Computed values

## Au2In2BiSb [#115]
HSE06 results
density of states within about 0.2 eV of the Fermi level: 0.306 states/eV per atom

## W2Nb3C5 [#187], lattice fixed to that of W2Mo3C5
PBEsol results
density of states within about 0.2 eV of the Fermi level: 0.460 states/eV per atom

## Ir4GeSi [P4/mmm]
HSE06 results
density of states within about 0.2 eV of the Fermi level: 0.557 states/eV per atom

## ordered Zr0.5Hf0.5Zn2 [#216]
PBEsol results
density of states within about 0.2 eV of the Fermi level: 1.194 states/eV per atom
shear modulus (Hill average): 62.33 GPa
Young's modulus (Hill average): 159.6 GPa
elastic constant C11: 203.2 GPa
elastic constant C12: 80.33 GPa
elastic constant C44: 62.93 GPa

## CrCuTe4 [#10], (100) plane strained biaxially by +3%
PBEsol+SOC results
density of states within about 0.2 eV of the Fermi level: 0.409 states/eV per atom
largest spin moment on one atom: 2.948 μB
largest orbital moment on one atom, in size: 0.003 μB

## CaAgCuSi2 [#119], under 4.5 GPa
HSE06 results
density of states within about 0.2 eV of the Fermi level: 0.241 states/eV per atom

## Mg2PtAg [#65]
PBEsol results
remark: doubtful: it relaxed to a cell whose proportions differ from the given one's by over 8%
density of states within about 0.2 eV of the Fermi level: 0.303 states/eV per atom
mean Fermi velocity: 9.289 10⁵ m/s
shear modulus (Hill average): 30.38 GPa
Young's modulus (Hill average): 82.89 GPa
Drude plasma energy (mean over directions): 6.995 eV
Drude plasma energy (in the basal plane): 7.706 eV

## NiCu2Sn2 [#187]
MS2 results
density of states within about 0.2 eV of the Fermi level: 0.244 states/eV per atom